DFT results

HSE predicts that ScPSe (I4/mmm) (remark: doubtful: it includes the strain energy of another functional's geometry) has an enthalpy of formation of -1.34 eV atom⁻¹.
SCAN+rVV10 predicts that BaYAgTe3 (Cmcm) (remark: doubtful: it includes the strain energy of another functional's geometry) has an enthalpy of formation of -1.43 eV atom⁻¹.
LDA predicts that TlScTe2 (R3m) has an enthalpy of formation of -0.94 eV atom⁻¹.
GGA-PBEsol predicts that PdNi2Sn (P4/mmm) has an enthalpy of formation of -0.30 eV atom⁻¹.
LDA gives MgZn2AsClI2 (Pm) an enthalpy of formation of -0.87 eV atom⁻¹.
HSE predicts that BaYZn (P4/mmm) (remark: doubtful: it includes the strain energy of another functional's geometry) has an enthalpy of formation of -0.05 eV atom⁻¹.
SCAN+rVV10 predicts that Mg2ZnS3 (P-3m1) has an enthalpy of formation of -1.37 eV atom⁻¹.
GGA-PBEsol gives ordered Ag3AuTe1.5Se0.5 (R3) an enthalpy of formation of 0.00 eV atom⁻¹.